DFT results

Zr3Cu (Cmcm) by r2SCAN → zirconium 4d occupation number per atom 3.1, centre of gravity of the occupied Zr 4d states with respect to the Fermi energy -1.48 eV, copper 3d occupation number per atom 9.6, centre of gravity of the occupied Cu 3d states with respect to the Fermi energy -3.80 eV